An O atom (bonded to 2 In and 1 Zn; to 3 In and 1 Zn without the defect; 3.27 Å from the defect) at interstitial H (charge -1; as a hydroxyl; nearest metals In at 2.6 Å, Ga at 2.6 Å, Ga at 3.1 Å, In at 3.3 Å and Ga at 3.4 Å) in amorphous InGaZnO4 with a low mass density of 5.53 g cm⁻³ was studied in HSE06 on r2SCAN geometries (remark: such values missed their lab check; a learned potential made the glass; metals trap two of the electrons, and in HSE06 such forms are almost never as stable as charge +1), where its quadrupole coupling C_Q of ¹⁷O equals 6.16 MHz.